Simulation summary

According to LAK on r2SCAN geometries, an O atom (bonded to 2 Ga and 1 Zn; 3.78 Å from the defect) at interstitial H (charge +1; as a hydroxyl; nearest metals In at 2.6 Å, In at 2.7 Å, Ga at 3.0 Å, Ga at 3.1 Å and Zn at 3.1 Å) in low-density a-InGaZnO4 (ρ = 5.24 g/cm³) (remark: such values missed their lab check; a learned potential made the glass) has a quadrupole coupling C_Q of ¹⁷O of 4.95 MHz.